## zinc blende GaP, interstitial B
r2SCAN with HSE06 band edges results
remark: a lower state may be missing; a charge may not be stable; such peaks were too low in GaN
emission peak energy for radiative hole capture in charge state 0: 0.63 eV

## zinc blende Si<sub>0.5</sub>Ge<sub>0.5</sub>, P atom occupying a Ge lattice site adjacent to a vacancy on the Si sublattice, an ordered alloy, net spin 0 μB at charge +1 and 1 μB at charge 0
DD-r2SCAN results
donor level (+/0) above E<sub>v</sub>: 0.08 eV
donor level (+/0) below E<sub>c</sub>: 1.02 eV

## wurtzite GaN (space group P6<sub>3</sub>mc, hexagonal), Au atom occupying a Ga lattice site, charge 0, spin 1, about Cs symmetry, nucleus: Ga with 4 N at 1.93 to 1.95 Å, 3.32 Å from the atom with the most spin, mean of 2 alike
DD-PBE0 on HSE06 geometries results
remark: the ground state is unsure; the sign means little, as η is near 1
⁶⁹Ga quadrupole coupling constant: 5.42 MHz

## diamond cubic Si (space group Fd-3m, cubic), interstitial Ru, neutral, 2 unpaired electrons, 1e20 defects/cm³
r2SCAN + T-matrix and Boltzmann transport results
remark: this method missed its lab check; leaves out scattering by the defect's spin or reorientation
⟨τ<sub>ph</sub>-def⁻¹⟩ at 1 THz (IFC perturbation only): 0.0093 ns⁻¹
⟨τ<sub>ph</sub>-def⁻¹⟩ at 1.5 THz (IFC perturbation only): 0.047 ns⁻¹
⟨τ<sub>ph</sub>-def⁻¹⟩ at 2 THz (IFC perturbation only): 0.17 ns⁻¹
⟨τ<sub>ph</sub>-def⁻¹⟩ at 3 THz (IFC perturbation only): 2.8 ns⁻¹
⟨τ<sub>ph</sub>-def⁻¹⟩ at 4 THz (IFC perturbation only): 35 ns⁻¹
⟨τ<sub>ph</sub>-def⁻¹⟩ at 6 THz (IFC perturbation only): 51 ns⁻¹

## O-vacancy defect near the Hf<sub>0.5</sub>Zr<sub>0.5</sub>O<sub>2</sub>(100) (orthorhombic)/Al<sub>2</sub>O<sub>3</sub> (amorphous) interface, 5.1 Å into the amorphous Al2O3 from interface 1, total charge 0, reaction: the O vacancy + H2 → 2 H on its cations
RPBE results
remark: one path at one site in one model; may include a change elsewhere in the stack; not checked against measurements
E<sub>FS</sub> relative to neutral site + H<sub>2</sub>(g): -0.61 eV

## breakdown of CH<sub>3</sub>CH already adsorbed on Al/Ru-terminated RuAl(110) into CH<sub>3</sub>* and CH*
r2SCAN+rVV10//rev-vdW-DF2 results
remark: not checked against measurements; the slab's lower magnetic state isn't used
energy change of the surface reaction, each species adsorbed on its own: -0.37 eV

## InAlP<sub>2</sub> in the P-4m2 structure with 12.5% Be occupancy of the Al sublattice (1.4×10²¹ cm⁻³), ordered alloy, periodic array of neutral dopants, at the undoped r2SCAN lattice, no spin-orbit coupling
r2SCAN meta-GGA results
remark: the same calculation in HSE06 missed its lab check
plasma effective mass of holes (undoped host, rigid bands, same carrier density): 0.694 m_e
unscreened plasma energy of the undoped host in the rigid-band approximation at the same hole concentration: 1.64 eV

## (Sc, V) co-doped monoclinic HfO<sub>2</sub> (P21/c) with 3.12% Sc and 3.12% V on the cation sites, stress-free, one quasi-random Hf30ScVO64 cell
HSE06 hybrid DFT results
average clamped static dielectric constant: 18.4
ε<sub>min</sub>^S (static, smallest principal value): 14.8
intermediate principal static κ at fixed strain: 19.0
largest principal static relative permittivity ε^S: 21.4

## cassiterite (SnO<sub>2</sub>), Zn atom occupying a Sn lattice site adjacent to a vacancy on the O sublattice, charge +1, spin 1/2, about Cs symmetry
DD-PBE0 on HSE06 geometries results
total oxygen spin population: 1.02 electrons
total tin spin population: -0.01 electrons
total zinc spin population: 0.00 electrons

## reconstructed a-InGaZnO<sub>4</sub> surface with OH, recoil ejection of H from the surface, kick along the outward normal to the H atom, which has 1 H-O bond to the surface and is outermost, 1.16 nm² cell at 0 K, one trajectory after a recoil of 6.049 eV
r2SCAN molecular dynamics results
remark: a learned potential made the glass
ΔE<sub>pot</sub> at 1.67 fs: 1.80 eV
ΔE<sub>pot</sub> at 3.85 fs: 3.89 eV
ΔE<sub>pot</sub> at 7.53 fs: 4.85 eV
ΔE<sub>pot</sub> at 15.1 fs: 5.14 eV

## amorphous In<sub>2</sub>O<sub>3</sub>, In atom (bonded to 6 O at 2.14 to 2.29 Å), defect-free, quenched sample 6
HSE06 on r2SCAN geometries results
remark: such values missed their lab check, which had only other elements; a learned potential made the glass
quadrupole coupling constant C_Q of ¹¹⁵In: 133 MHz

## the gas-phase ligand exchange RuCl4 + SiH(CH3)3 → RuHCl3 + SiCl(CH3)3
r2SCAN-D4//ωB97X-D3(BJ) results
remark: not checked against measurements; a ground state's spin is unsure
298 K activation enthalpy for the singlet channel measured from the separated-reactant asymptote: 28.6 kJ mol⁻¹